Computed values

crystal	space group	system	method	result
triclinic C₂₀H₂₀AsF₆O₄S₁₂	P1̄	pressure: 3 GPa	PBEsol+D3	electronic DOS in a window of about ±0.4 eV centered on the Fermi energy 0.067 states/eV per atom
trigonal Be1 Ge1 Na2 Sb2	P3m1	-	DFT-PBEsol	mean atomic volume 25.3 A^3/atom